{"formula": "gas-phase atomization of AuO to Au + O", "xc": "ωB97M-V//ωB97X-D3(BJ)", "remark": "not checked against measurements; includes a large, rough spin-orbit shift", "bond dissociation energy at 0 K [eV]": 2.16}
{"formula": "the gas-phase dissociation MoMe6 → MoMe5 + CH3", "xc": "ωB97M-V//ωB97X-D3(BJ)", "remark": "not checked against measurements", "bond dissociation energy at 0 K [eV]": 0.91}
{"formula": "gas-phase dissociation Si(CH2Ph)Cl3 → Si(CH2Ph)Cl2 + Cl", "xc": "B2GP-PLYP-D3(BJ)//ωB97X-D3(BJ)", "remark": "not checked against measurements", "bond dissociation energy at 0 K [eV]": 4.72}
{"formula": "gas-phase dissociation Ru(CO)4(thf) → Ru(CO)3(thf) + CO", "case": "thf: tetrahydrofuran", "xc": "r2SCAN-D4//ωB97X-D3(BJ)", "remark": "not checked against measurements", "bond dissociation energy at 0 K [eV]": 1.26}
{"formula": "unimolecular gas-phase decomposition of SnH2(AsH3) to SnH2 + AsH3", "xc": "PBE0-D3(BJ)//ωB97X-D3(BJ)", "remark": "not checked against measurements", "bond dissociation energy at 0 K [eV]": 0.59}
{"formula": "gas-phase dissociation W(vinyl)Cl5 → W(vinyl)Cl4 + Cl", "xc": "B2GP-PLYP-D3(BJ)//ωB97X-D3(BJ)", "remark": "not checked against measurements", "bond dissociation energy at 0 K [eV]": 2.05}
{"formula": "gas-phase dissociation TaF4(OiPr) → TaF4 + OiPr", "xc": "ωB97M-V//ωB97X-D3(BJ)", "remark": "not checked against measurements", "bond dissociation energy at 0 K [eV]": 4.69}
{"formula": "the gas-phase dissociation Fe(CO)(NO)2 → Fe(CO)(NO) + NO", "xc": "ωB97M-V//ωB97X-D3(BJ)", "remark": "not checked against measurements; spin-contaminated", "bond dissociation energy at 0 K [eV]": 1.82}
{"formula": "gas-phase bond fission of ZrClBr2 yielding ZrClBr + Br", "xc": "PBE0-D3(BJ)//ωB97X-D3(BJ)", "remark": "not checked against measurements", "bond dissociation energy at 0 K [eV]": 4.55}
{"formula": "the gas-phase dissociation N2H4 → N2H3 + H", "case": "parent molecule: hydrazine", "xc": "CCSD(T)//ωB97X-D3(BJ)", "remark": "not checked against measurements", "bond dissociation energy at 0 K [eV]": 3.46}
{"formula": "gas-phase bond fission of GeFI3 yielding GeFI2 + I", "xc": "ωB97M-V//ωB97X-D3(BJ)", "remark": "not checked against measurements", "bond dissociation energy at 0 K [eV]": 2.30}
{"formula": "gas-phase dissociation MoCl4(NEt2) → MoCl4 + NEt2", "xc": "B2GP-PLYP-D3(BJ)//ωB97X-D3(BJ)", "remark": "not checked against measurements", "bond dissociation energy at 0 K [eV]": 2.19}
{"formula": "gas-phase dissociation SiH3(CH2Ph) → SiH2(CH2Ph) + H", "xc": "r2SCAN-D4//ωB97X-D3(BJ)", "remark": "not checked against measurements", "bond dissociation energy at 0 K [eV]": 3.71}
{"formula": "the gas-phase dissociation WF4(NH2) → WF4 + NH2", "xc": "PBE0-D3(BJ)//ωB97X-D3(BJ)", "remark": "not checked against measurements", "bond dissociation energy at 0 K [eV]": 3.71}
{"formula": "gas-phase dissociation CoCl2(OMe2) → CoCl2 + Me2O", "xc": "r2SCAN-D4//ωB97X-D3(BJ)", "remark": "not checked against measurements", "bond dissociation energy at 0 K [eV]": 0.83}
{"formula": "gas-phase bond fission of ScCl3(CO) yielding ScCl2(CO) + Cl", "xc": "r2SCAN-D4//ωB97X-D3(BJ)", "remark": "not checked against measurements", "bond dissociation energy at 0 K [eV]": 4.64}
{"formula": "gas-phase dissociation SiMe3(NiPr2) → SiMe3 + NiPr2", "xc": "r2SCAN-D4//ωB97X-D3(BJ)", "remark": "not checked against measurements", "bond dissociation energy at 0 K [eV]": 3.54}
{"formula": "the gas-phase dissociation Nb(NtBu)Cl2 → NbCl2 + NtBu", "xc": "PBE0-D3(BJ)//ωB97X-D3(BJ)", "remark": "not checked against measurements", "bond dissociation energy at 0 K [eV]": 5.21}
{"formula": "gas-phase bond fission of SiH2I yielding SiHI + H", "xc": "r2SCAN-D4//ωB97X-D3(BJ)", "remark": "not checked against measurements", "bond dissociation energy at 0 K [eV]": 2.72}
{"formula": "unimolecular gas-phase decomposition of SbH2(SiH3) to SbH2 + SiH3", "xc": "r2SCAN-D4//ωB97X-D3(BJ)", "remark": "not checked against measurements", "bond dissociation energy at 0 K [eV]": 2.31}
{"formula": "gas-phase bond fission of CrO2Cl2 yielding CrOCl2 + O", "xc": "CCSD(T)//ωB97X-D3(BJ)", "remark": "not checked against measurements; some of this molecule's thresholds have a large triples correction", "bond dissociation energy at 0 K [eV]": 4.47}
{"formula": "the gas-phase dissociation InMe2(O2CH) → InMe(O2CH) + CH3", "xc": "B2GP-PLYP-D3(BJ)//ωB97X-D3(BJ)", "remark": "not checked against measurements", "bond dissociation energy at 0 K [eV]": 2.72}
{"formula": "gas-phase bond fission of GaFBr2 yielding GaFBr + Br", "xc": "B2GP-PLYP-D3(BJ)//ωB97X-D3(BJ)", "remark": "not checked against measurements", "bond dissociation energy at 0 K [eV]": 3.52}
{"formula": "gas-phase dissociation InCl3(NCMe) → InCl3 + MeCN", "case": "NCMe: acetonitrile", "xc": "PBE0-D3(BJ)//ωB97X-D3(BJ)", "remark": "not checked against measurements", "bond dissociation energy at 0 K [eV]": 0.92}